DFT results

## ordered MgGe0.5Si0.5N2 (space group #121)
DFT-r2SCAN results
magnetic moment per atom: 0.0 μ_B/atom

## Li(C2H3N)(BF4) (space group #14)
DFT-r2SCAN results
magnetic moment per atom: 0.0 μ_B/atom

## Ra3Y4O9 (space group #155)
DFT-r2SCAN results
magnetic moment per atom: 0.0 μ_B/atom

## Sr3Cu4Ge4 (space group #71)
DFT-r2SCAN results
magnetic moment per atom: 0.0 μ_B/atom

## Dy2GeO5 (space group #15)
r2SCAN+rVV10 results
remark: 4f moments left out
magnetic moment per atom: 0.0 μ_B/atom

## Ag2CuAsO4 (space group P1)
DFT-HSE06 results
magnetic moment per atom: 0.0 μ_B/atom

## Ag2HgSiSeS3 (space group #8)
r2SCANh results
magnetic moment per atom: 0.0 μ_B/atom

## LiPtIn4 (space group #140)
DFT-r2SCAN results
magnetic moment per atom: 0.0 μ_B/atom